At the DFT-PBEsol level, BeAg2SiTe4 [I-4] shows a mean atomic volume of 27 Å³/atom.